Crystal  Space group  System  Theory  Result  expt.
orthorhombic MgSiN2  No. 33  hafnium-for-magnesium substitution (Hf_Mg), sublattice concentration 1/8  PBEsol  calculated largest energy gap near the Fermi level 3.283 eV; calculated E_gap (HOMO-LUMO) 0.000 eV  undoped MgSiN2 (Pna21): band gap 5.6 eV (X-ray emission and absorption)
CaGa4O7  C2/c  Pd substituting for Ga (site 1 of 2), 12.5% Pd  r2SCAN0  calculated largest energy gap near the Fermi level 3.885 eV; calculated E_gap (HOMO-LUMO) 3.885 eV; net spin magnetization integrated over the cell 1 μB; largest local spin magnetic moment μ_spin 0.566 μB  -